formula, symmetry, system, theory, remark, computed direct band gap [eV]
ordered PbSe0.8Te0.2(110) slab, I4/mmm, 12.4 Å film, HISS, -, 1.514
IrSb2, P21/c, -, hybrid DFT (HSE06), -, 1.103
Cs2HgClBr3(100) slab, Immm, 5.4 Å film, BEEF-vdW, -, 2.502
ordered MgSe0.5Te0.5, I-42d, -, HISS, -, 3.624
Cs2InBiI6, R-3, -, hybrid DFT (HSE06), -, 1.327
Sc2InN3, C2/c, "(010) surface, 14.4 Å film", hybrid DFT (HSE06), -, 1.419
ordered Sc0.4In0.6N(11-20) slab, R3m, 7.0 Å film, DFT (PBEsol), -, 0.970
Na3Sr3Sb2Bi, -, "film with its surfaces parallel to the (10-10) planes, about 14 Å thick (on the ordered crystal's own axes), with Ca for the outermost Sr", hybrid DFT (HSE06), -, 1.016
Y2CF2, -, "film with its surfaces parallel to the (11-20) planes, about 7 Å thick (on the ordered crystal's own axes), with Lu for the outermost Y", N12, -, 1.296
BaZrWN4(110) slab, P21/m, 8.0 Å film, hybrid DFT (HSE06), "doubtful: the cells may differ in a second way, such as a distortion that only some of them made, so their differences needn't come from the stated change", 2.841
ordered Mg0.5Zn0.5S(010) slab, Pnma, 3.7 Å film, hybrid DFT (HSE06), "doubtful: the cells may differ in a second way, such as a distortion that only some of them made, so their differences needn't come from the stated change", 4.373
perovskite YGaO3(100) slab, Pnma, 5.5 Å film, DFT (PBEsol), -, 2.702